Simulation summary

formula	symmetry	system	theory	a-axis κ_ph within one 100 nm crystallite [W/(m K)]	κ_L ∥ b (within one 100 nm grain) [W/(m K)]	phonon thermal conductivity in the c direction inside one 100 nm grain [W/(m K)]
BaZnTe2O7	Ama2	at 300 K	r2SCAN	3.7	1.1	2.5
zinc nickel manganese fluoride (ZnNiMnF₆)	#163	absolute temperature 300 K	r²SCAN+U	4.4	4.4	3.5
rubidium hafnium bromide (RbHf₂Br₉)	#13	absolute temperature 300 K	r²SCAN+rVV10	0.26	0.21	0.25
scandium vanadium telluride (Sc₂VTe₄)	#8	absolute temperature 600 K	r²SCAN+rVV10	1.3	2.1	1.2
Mg5Ni3O8	R-3m	at 300 K	r²SCAN+U	14	14	11
LiBO₄H₄	#61	absolute temperature 300 K	r2SCAN	2.8	2.2	2.4
MgO	R-3m	at 600 K	r2SCAN	10	10	6.2
cesium manganese selenide (Cs₂Mn₃Se₄)	#72	absolute temperature 300 K	r²SCAN+rVV10	1.4	1.2	0.97
CrSbSe₃	#11	absolute temperature 600 K	r²SCAN+rVV10	1.7	3.1	0.31
K2PdS2	Immm	at 600 K	r2SCAN	2.8	0.79	0.77
InZn₂PN₄	#31	absolute temperature 300 K	r2SCAN	9.3	6.5	9.1
copper gold aluminum telluride (CuAuAl₂Te₄)	#82	absolute temperature 300 K	r²SCAN+rVV10	0.93	0.93	0.69
lanthanum manganese gallium selenide (La₃MnGaSe₇)	#173	absolute temperature 600 K	r²SCAN+rVV10	0.55	0.55	0.78
Na₄B₂O₅	#15	absolute temperature 300 K	r2SCAN	2.4	1.7	1.9
FeZnSi₂O₆	#15	absolute temperature 300 K	r²SCAN+U	3.0	2.7	5.6
PtGeSe	#29	absolute temperature 300 K	r2SCAN	7.4	5.7	8.0
cesium chromium chloride (CsCrCl₃)	#15	absolute temperature 300 K	r²SCAN+U+rVV10	0.55	0.51	1.1
taaffeite (Al₈BeMg₃O₁₆)	-	absolute temperature 300 K	r2SCAN	13	13	9.8
BaMnAsF	P4/nmm	at 600 K	r2SCAN	2.6	2.6	1.4
ZnSnAs2	R3m	at 600 K	r²SCAN+rVV10	4.4	4.4	2.4
NdB₃O₆	#15	absolute temperature 600 K	r2SCAN	4.2	1.8	1.8
aluminum chromium vanadium sulfide (AlCr₃VS₈)	#160	absolute temperature 600 K	r2SCAN	2.6	2.6	2.5
Sr2ScAlO5	Ima2	at 300 K	r2SCAN	1.8	2.2	3.1
HfZrO4	I41md	at 300 K	r2SCAN	3.0	3.0	2.6